First-principles data

Q: What does r2SCAN+SOC give for a neutral tin-site vacancy (site 1 of 3) in La-Ta-Sn compound LaTa₆Sn₆ (space group P6/mmm, #191) (26-atom supercell, referenced to the pure elements)?
A: The formation energy is 4.09 eV.

Task: estimate the r2SCAN+D3(BJ) result for the Pt-Cu-Al compound Pt₂CuAl (space group P4/mmm, #123).
Answer: density of states within about 0.4 eV of the Fermi level 0.205 states/eV per atom

Q: What does r²SCAN give for Ni substituting for Sn in 2H-SnS2 (space group P-3m1) (1 in 9) (remark: doubtful: it includes the strain energy of another functional's geometry)?
A: The substitution energy is 1.11 eV.

Task: estimate the r²SCAN result for a phosphorus atom occupying a tellurium lattice site (next to 1 Cu and 2 Pd) in palladium copper telluride PdCuTe₄ (space group P2/m, #10) (1 out of 32).
Answer: lattice constant a 5.253 Å, lattice constant b 3.995 Å, lattice constant c 7.160 Å, mean distance from the doped site to its 3 nearest neighbours 2.490 Å and change in volume per atom -0.461 %